- CuPdTiZr (space group P4mm): r²SCAN magnitude of C_Q(Ti) 8.89 MHz, highest nuclear quadrupole resonance frequency of titanium 1.91 MHz, V_zz(Pd) -6.37 ×10²¹ V/m², η_Q(Pd) 0.00, magnitude of C_Q(Pd) 102 MHz, highest nuclear quadrupole resonance frequency of palladium 30.5 MHz
- Ni2ZnZr2 (space group Immm): r²SCAN magnitude of C_Q(Ni) 15.0 MHz, highest nuclear quadrupole resonance frequency of nickel 8.14 MHz, V_zz(Zn) 6.65 ×10²¹ V/m², η_Q(Zn) 0.63, magnitude of C_Q(Zn) 19.6 MHz, highest nuclear quadrupole resonance frequency of zinc 5.51 MHz
- Au6CaGa (space group P4/mmm): r²SCAN magnitude of C_Q(Ga) 12.5 MHz, highest nuclear quadrupole resonance frequency of gallium 6.24 MHz
- Al3HfNiRu2Zr2 (space group Amm2): r²SCAN magnitude of C_Q(Zr) 21.3 MHz, highest nuclear quadrupole resonance frequency of zirconium 5.99 MHz, V_zz(Ni) 3.70 ×10²¹ V/m², η_Q(Ni) 0.19, magnitude of C_Q(Ni) 14.5 MHz, highest nuclear quadrupole resonance frequency of nickel 7.30 MHz
- NbNi2ScSn2 (space group Pmn21): r²SCAN magnitude of C_Q(Nb) 17.0 MHz, highest nuclear quadrupole resonance frequency of niobium 2.82 MHz
- AlAmO5Ta (space group C2/c): r²SCAN magnitude of C_Q(Ta) 1416 MHz, highest nuclear quadrupole resonance frequency of tantalum 292 MHz
- Mn2ZnN (space group C2/m): r²SCAN magnitude of C_Q(Zn) 13.9 MHz, highest nuclear quadrupole resonance frequency of zinc 4.06 MHz, V_zz(N) 1.08 ×10²¹ V/m², η_Q(N) 0.31, magnitude of C_Q(N) 0.534 MHz, highest nuclear quadrupole resonance frequency of nitrogen 0.441 MHz
- K2NaGaAs2 (space group Ibam): r2SCAN+rVV10 magnitude of C_Q(Na) 2.64 MHz, highest nuclear quadrupole resonance frequency of sodium 1.33 MHz, V_zz(Ga) 0.44 ×10²¹ V/m², η_Q(Ga) 0.05, magnitude of C_Q(Ga) 1.80 MHz, highest nuclear quadrupole resonance frequency of gallium 0.903 MHz
- RbLi2Br3 (space group Immm): r2SCAN+rVV10 magnitude of C_Q(Li) 0.027 MHz, highest nuclear quadrupole resonance frequency of lithium 0.014 MHz
- Al2BiP (space group I-42d): r2SCAN+rVV10 magnitude of C_Q(Bi) 35.4 MHz, highest nuclear quadrupole resonance frequency of bismuth 5.91 MHz, V_zz(P) 0.76 ×10²¹ V/m², η_Q(P) 0.00
- AlInO6Zn3 (space group R3m): r²SCAN magnitude of C_Q(Al) 8.95 MHz, highest nuclear quadrupole resonance frequency of aluminum 2.69 MHz
- MnSeTe4Zn4 (space group I-4): r2SCAN+rVV10 magnitude of C_Q(Mn) 1.01 MHz, highest nuclear quadrupole resonance frequency of manganese 0.303 MHz, V_zz(Te) -10.6 ×10²¹ V/m², η_Q(Te) 0.28, V_zz(Se) -0.60 ×10²¹ V/m², η_Q(Se) 0.00
- Ba2CaMnV2F14 (space group C2/c): r2SCAN+U magnitude of C_Q(Ca) 3.14 MHz, highest nuclear quadrupole resonance frequency of calcium 0.613 MHz, V_zz(Mn) 5.75 ×10²¹ V/m², η_Q(Mn) 0.73, magnitude of C_Q(Mn) 45.9 MHz, highest nuclear quadrupole resonance frequency of manganese 12.7 MHz
- AsBiHfZr (space group P63mc): r²SCAN magnitude of C_Q(Zr) 7.56 MHz, highest nuclear quadrupole resonance frequency of zirconium 2.27 MHz, V_zz(Bi) -10.6 ×10²¹ V/m², η_Q(Bi) 0.00, magnitude of C_Q(Bi) 108 MHz, highest nuclear quadrupole resonance frequency of bismuth 18.1 MHz
- TlFeVS3 (space group P21/m): r²SCAN magnitude of C_Q(V) 3.82 MHz, highest nuclear quadrupole resonance frequency of vanadium 0.783 MHz
- Cu2InSe4Zn (space group I-42m): r²SCAN magnitude of C_Q(Zn) 2.05 MHz, highest nuclear quadrupole resonance frequency of zinc 0.616 MHz, V_zz(In) 0.07 ×10²¹ V/m², η_Q(In) 0.00, magnitude of C_Q(In) 1.37 MHz, highest nuclear quadrupole resonance frequency of indium 0.228 MHz